r2SCAN on r2SCAN+rVV10 geometries predicts that Si substituting for Hf paired with an O vacancy at the 180° domain wall on (010) in polar orthorhombic (Pca2₁) HfO₂ (with tetragonal displacements inverted across the wall and no slip of the polar layers, giving local Pbca order, defect associate of charge 0 occupying (0, 0, 0) and (0.25, -0.25, -0.25) in reduced coordinates of the nonpolar parent, 3-fold oxygen site, 53 Å² of wall per associate, wall motion taking oxygen across the cation plane) (remark: not checked against measurements; the defect partly reverses its neighbours; a lower path may be missing) has an E_a for the wall step through the defect, easier direction of 0.413 eV, a migration barrier for the domain-wall step through the defect, harder direction of 0.988 eV, a largest overall uphill energy for the domain wall to get past the defect, easier of the two directions of 1.600 eV and an overall migration barrier of the domain wall past the defect in the harder direction of 1.638 eV.

B2GP-PLYP-D3(BJ)//ωB97X-D3(BJ) predicts that the gas-phase ion-pair formation e⁻ + Mo(NtBu)(NH2)2 → Mo(NtBu)(NH2)⁺ + NH2⁻ + e⁻ (remark: not checked against measurements; a ground state's spin is unsure; spin-contaminated) has a thermochemical threshold at 0 K of 9.56 eV.

scalar-relativistic PBE0 gives the isolated neutral Co–La diatomic system (energy: CM frame, scattering: classical, potential: repulsive part, state: lowest found) (remark: not checked against measurements) a diffusion cross section at 100 eV of 3.96 Å², a diffusion cross section at 300 eV of 2.65 Å², a diffusion cross section at 1000 eV of 1.53 Å² and a diffusion cross section at 3000 eV of 0.816 Å².

scalar-relativistic CCSD(T) predicts that an isolated pair of neutral Zn and Tc atoms (lowest electronic state found, classical scattering by the repulsive part of the potential, by centre-of-mass energy) (remark: not checked against measurements) has a diffusion cross section at 100 eV of 4.14 Å², a diffusion cross section at 300 eV of 2.56 Å², a diffusion cross section at 1000 eV of 1.41 Å² and a diffusion cross section at 3000 eV of 0.771 Å².

rev-vdW-DF2 on r2SCAN+rVV10 geometries predicts that the reaction Si-O + HF → Si-F + H-O of one molecule with one Si-O bond in Si₂N₂O in non-crystalline form (one bond chosen for a low TS, 1.63 Å long, coordination 3 O + 1 N at the attacked Si and 2 Si at the leaving O, angle at that O 122°) (remark: not checked against measurements; a learned potential made the glass) has a pre-reaction complex (PRC) formation energy from the free gas molecule and the empty glass host of -0.52 eV.

r2SCAN + spin-orbit coupling + Boltzmann transport with a constant mean free path predicts that CaNi₂As₂ in I4/mmm (r2SCAN-relaxed structure) (remark: the same calculation in r2SCAN missed its lab check) has an ordinary R_H (B ∥ a, B → 0, 295 K) of 1.66 ×10⁻¹⁰ m³/C, a low-field ordinary Hall coeff. (295 K, B ∥ c, n-type negative) of -0.345 ×10⁻¹⁰ m³/C and an ordinary Hall coefficient R_0 in the weak-field limit at 295 K, averaged over directions (negative for electron-like carriers) of 0.994 ×10⁻¹⁰ m³/C.

HSE06 predicts that Zn(Al) in wurtzite AlN in P6₃mc (q = -1) has a radial distance R of the 3 nearest N atoms from Zn of 2.01 Å, a Zn–N stretching force constant for the 3 nearest N neighbors of 5.8 eV/Å², a distance between Zn and its 4th closest N neighbour of 2.03 Å and a spring constant along the line from zinc to the 4th closest nitrogen atom of 4.8 eV/Å².

ωB97X-D3(BJ) gives gaseous TiCp(NMe2)3 (name: (cyclopentadienyl)tris(dimethylamido)titanium) a smallest nitrogen–titanium–nitrogen angle of 102 degrees and a largest nitrogen–titanium–nitrogen bond angle of 103 degrees.